Computed values

indium gallium zinc oxide (space group #10), Mg–vacancy complex (Mg_Zn–Vac_O), with its cations ordered, on the O site with 3 In + 1 Zn neighbours at a mean 2.12 Å, net spin 0 μB at charge +2 and 1 μB at charge +1 by HSE (remark: one charge is never the lowest (negative U); the pair isn't bound at some charges; such energies were too low in their lab check) → vertical photoionization energy (electron release from charge +1) 1.43 eV, vertical emission energy if radiative (hole capture at charge +1) 1.59 eV